## monoclinic Sr6SeSTe4 (C2/m, no. 12)
HLE17 results
calculated lowest direct band-gap energy E_dir: 2.734 eV

## orthorhombic Y2ScInN4 (Cmmm, no. 65), uniaxial [010] strain of -1%
DFT (PBEsol) results
calculated bandgap energy: 0.72 eV